Calculated properties

With SevenNet-l3i5 (machine-learned potential), we obtain for the tin tungsten oxide SnWO5 (Pm) (-3.6% [001] uniaxial strain) an energy difference ΔE with respect to the unstrained lattice of 5.471 meV/atom and a tension-positive uniaxial stress of -3.386 GPa.